Computed values

HSE06 predicts that a carbon vacancy close to the interface between a SiO2 overlayer and 4H-SiC(1-100) (distance to interface 2: 1.2 Å, within 4H-SiC, site coordination: 4 Si) (remark: one site in one model; a metastable level; not converged with the cell's size; this method missed its lab check) has a (+2/+1) charge transition level above the VBM of 4H-SiC of 1.39 eV, a (+2/+1) level below E_C of 4H-SiC of 1.74 eV, an ε(+2/+1) − E_VBM, a-SiO2 of 3.89 eV and an E_c − E(+2/+1), amorphous SiO2 of 3.58 eV.